r2SCAN meta-GGA predicts that GaSc3S2 (No. 71) has a 400–700 nm absorption cross section per volume of a sphere in water in the small-particle limit of 21 μm²/μm³ and a 700–1350 nm absorption cross section per volume of a sphere in water in the small-particle limit of 6.7 μm²/μm³.
r2SCAN+rVV10 gives LiIn2PaSe4 (P2/m) an electron effective mass at 5° from [101] of 2.1 mₑ, an electron effective mass along b of 3.6 mₑ and an electron effective mass at 15° from [10−1] of 9.7 mₑ.
r2SCAN+rVV10 gives CuCl2·2H2O (Pmna) a density ρ of 2.65 g/cm³. As measured, CuCl2·2H2O (Pmna) has a density of 2.47 g/cm³ (eriochalcite, synthetic).
r2SCAN meta-GGA predicts that Ca6CuGa5 (Cmmm) has a real part of the dielectric constant at a wavelength of 633 nm of -9.0 and an imaginary relative permittivity (2nk) at 633 nm of 11.